First-principles data

monolayer Ga2Se3 in the α-In2Se3 structure, fixed-cell homogeneous polarization reversal path at a biaxial strain of -4%
functional: r²SCAN
remark: not checked against measurements
switching barrier: 89.49 meV per 5-atom cell

an α-In2Se3-type monolayer of In2S3, at +2% biaxial strain, uniform polarization reversal at fixed lattice
functional: PBEsol
remark: not checked against measurements
switching barrier: 49.00 meV per 5-atom cell

monolayer Ga2S3 in the α-In2Se3 structure, fixed-cell homogeneous polarization reversal path at a biaxial strain of -1%
functional: r2SCAN+rVV10
remark: not checked against measurements
switching barrier: 110.14 meV per 5-atom cell

α-In2Se3 monolayer, uniform polarization reversal at fixed lattice
functional: RPA@PBEsol on r2SCAN+rVV10 geometries
remark: not checked against measurements; not at this method's own saddle
switching barrier: 35.70 meV per 5-atom cell